r2SCAN run on La2SeSTe4, neutral Se vacancy in a sheet, 32-atom cell, from the pure elements (remark: doubtful) finished: defect formation enthalpy ΔHf = 4.14 eV
PBEsol run on tetragonal Al3Ca2MgZn4 (space group P-4m2, tetragonal), point defect Va(Zn)^{×} (site 2 of 3), 30-atom cell, from the pure elements (remark: doubtful) finished: defect formation enthalpy ΔHf = 0.92 eV